Computed values

Task: estimate the LAK on r2SCAN geometries result for an In atom (bonded to 5 O and 1 H; to 5 O without the defect; 1.92 Å from the defect) at interstitial H (charge -1; as H on metal; nearest metals In at 1.9 Å, In at 1.9 Å, Ga at 3.2 Å, Ga at 3.2 Å and Zn at 3.3 Å) in amorphous InGaZnO4 of low density (4.75 g/cm³) (remark: such values missed their lab check, which had only other elements; a learned potential made the glass; usually not the lowest form at this charge; includes a lasting rearrangement of the glass).
Answer: C_Q(¹¹⁵In) -150 MHz